First-principles data

K2PbSnGeTe4 in Cm was studied in r2SCAN, where its average first-shell bond length around the Te site equals 3.137 Å.
Within r2SCAN, TaPt8 in I4/mmm is found to have a cell parameter a of 8.412 Å, a c of 3.933 Å, a density of 20.78 g/cm^3 and a mean nearest-neighbour distance of 2.752 Å.
Ru2NiSn3 in Cmmm (in the unit cell of Fe2NiSn3) was studied in r2SCAN (remark: doubtful), where its spin polarization ratio near the Fermi energy equals -26.00 %.
RhPd in I4_1/amd (+2% strain applied along the [001] axis) was studied in TM, where its average DOS within approximately ±0.2 eV of the Fermi level equals 1.724 states/eV per atom, its mean Fermi speed equals 2.999 10⁵ m/s, its E_strain equals 3.470 meV per atom and its uniaxial stress (+ tensile, − compressive) equals 4.158 GPa.
Within LDA, BrI in Cmcm (-1% biaxial strain in the (001) plane) (remark: doubtful) is found to have a hole eff. mass (directional harmonic avg.) of 1.625 m_0.
Within PET-OMAD-S (machine-learned potential), Rb4HClBr2 in P2/m (remark: without LO-TO splitting) is found to have a top zone-centre optical mode of 467 1/cm.
CsSn2Br5 in I4/mcm (+3% strain applied along the [110] axis) was studied in r2SCAN, where its electron effective mass equals 0.43 m_0.
Within r2SCAN, CeCu2Si2 in I4/mmm (at 4 GPa) is found to have an average DOS within approximately ±0.2 eV of the Fermi level of 0.913 states/eV per atom.
Within r2SCAN, Cd3Hg2ZnTe6 in Cm is found to have an electron effective mass of 0.05 m_0.
Within WC, BaTa4O6 in P4/mmm is found to have an average DOS within approximately ±0.4 eV of the Fermi level of 0.208 states/eV per atom.
Within r2SCAN, Ta4CoFe3 in P4/mmm is found to have a single-crystal elastic constant C13 of 161.4 GPa, a single-crystal elastic constant C33 of 321.9 GPa, a single-crystal elastic constant C44 of 71.95 GPa, a largest on-site spin moment of 1.630 Bohr magnetons, a Poisson's ratio νH in the Hill approximation of 0.342 and a longitudinal wave speed cL in a polycrystal of 4.806 km s⁻¹.
Within mBEEF, Y2AgCd in P4/mmm (under biaxial strain of +2.4% in the (001) plane) is found to have an average DOS within approximately ±0.2 eV of the Fermi level of 0.669 states/eV per atom, a mean Fermi speed of 4.352 10⁵ m/s and an average in-plane normal stress (+ tensile, − compressive) of 2.462 GPa.